Computed values

r2SCAN+rVV10 gives HgF2·H2O (P21) a net moment of 0.00 μB/atom.